Calculated properties

Task: estimate the DFT (r2SCAN) result for tetragonal ScCoNiSi$_3$ (I4/mmm).
Answer: mean atomic volume 14 Å³ per atom

Q: What does DFT (r2SCAN) give for triclinic Gd$_2$Si$_2$O$_7$ (remark: the magnetic order is undecided)?
A: The total magnetic moment per atom is 0.0 μ_B/atom.

Task: estimate the strained cells' stresses (r2SCAN) result for MgHgSi2P4 (I-4).
Answer: longitudinal elastic constant supplied to AMSET 137 GPa

Task: estimate the DFT-PBEsol result for orthorhombic Sc$_2$ZrN$_3$(103) (Immm).
Answer: workfunction 2.4 eV

Task: estimate the hybrid DFT (HSE06) result for Ni3(AsO4)2 (Cmce) (remark: with a line 89% as strong at 686 cm⁻¹).
Answer: wavenumber of the most intense infrared band calculated with HSE06 805 cm-1

Task: estimate the DFT (r2SCAN) result for tetragonal ZnGa$_2$S$_4$ (P$\bar{4}$2m).
Answer: calculated density 3.81 g/cm3, ΔE vs. competing phases 9 meV atom⁻¹ and E$_{coh}$ 3.59 eV per atom
As measured, ZnGa2S4 (defect chalcopyrite, I-4) has a density of 3.8 g/cm³ (structure uncertain).

Q: What does PBEsol, from the optical spectrum give for orthorhombic PrRe$_4$Si$_2$ (Cmmm) (wavelength: 633, thickness: 10)?
A: The conduction-electron plasma energy is 3.86 eV.

Task: estimate the r2SCAN+rVV10 result for hexagonal Ta$_3$Te$_4$(11$\bar{2}$0) (P6$_3$/m).
Answer: surface formation energy 0.8 J/m²

Task: estimate the DFT (r2SCAN) result for the (11-1) surface of Ba2ZnTeO6 (C2/m).
Answer: VBM depth below vacuum 4.7 eV

Task: estimate the DFT (r2SCAN) result for monoclinic Pt$_3$Bi$_2$Se$_2$ (C2/m).
Answer: resistivity ρ at 300 K 85 μΩ·cm

Q: What does DFT (r2SCAN) give for orthorhombic Pb$_3$O$_4$(110) (Pbam)?
A: The surface formation energy is 0.2 J/m².

Q: What does HSE06+D3 give for Pb3P4O13 (P-1)?
A: The theoretical smallest valence-to-conduction band separation at the same k-point is 5.57 eV, the calculated density is 5.81 g/cm3 and the ΔE vs. competing phases is -2 meV atom⁻¹.

Task: estimate the r2SCAN+rVV10 result for tetragonal MgZnSi$_2$P$_4$ (I$\bar{4}$).
Answer: total magnetic moment per atom 0.0 μ_B/atom

Task: estimate the DFT (r2SCAN) result for hexagonal Sc$_3$P$_2$Te (P6$_3$/mmc).
Answer: mean atomic volume 21 Å³ per atom

Task: estimate the r2SCANh result for trigonal LiRhS$_2$ (P$\bar{3}$m1).
Answer: total magnetic moment per atom 0.0 μ_B/atom

Q: What does TASK give for rhombohedral K$_2$TiSi$_3$O$_9$ (R3)?
A: The theoretical offset of the lowest direct gap above the band gap from the TASK meta-GGA is 0.02 eV.